[PBE] BaSrTiMnO6 (space group Pmmm): net magnetic moment μ = 0.30 μB per atom
[PBE] PbSrHf2O6 (space group P4/mmm) (remark: doubtful): electron band mass = 0.83 m_0
[PBEsol] In2AlGaO6 (space group R3): direction-averaged hole mass mh (harmonic mean) = 1.664 m_0, largest normal-mode wavenumber at the simulation cell's Brillouin-zone center = 652.4 cm^-1, mixing enthalpy with respect to R3c InAlO3 and R3c InGaO3 = 3.814 meV per atom
[rVV10] Sn4Se5S3 (space group Cm), sheet, 3 layers (remark: doubtful): conduction band minimum below the vacuum level = 5.39 eV
[r2SCAN] sulvanite Cu3NbSe4 (space group P-43m), Mo substituting for Nb, 1 in 4: total spin moment per cell = 0.999 μB, largest local magnetic moment (spin contribution) = 0.714 μB
[r²SCAN+D3(BJ)] stishovite (SiO2) (space group P42/mnm), (001) surface, 6.7 Å film: surface energy = 3.32 J/m²; vs lab value: SiO2 (amorphous): mean surface energy 0.27 J/m² (surface enthalpy)
[Stillinger-Weber (force field)] HgZnSe2 (space group P3m1): c44 = 17.42 GPa, Poisson's ratio νH in the Hill approximation = 0.331, polycrystalline longitudinal sound velocity = 3.573 km/s, speed of sound (shear waves, polycrystal) = 1.798 km/s, Debye characteristic temperature from elastic data = 204.5 K
[PBEsol] CoNiSi4 (space group R-3m), (11-20) facet, 5.7 Å film (remark: doubtful): electronic density of states near the Fermi level (within about 0.2 eV) = 0.593 states/eV per atom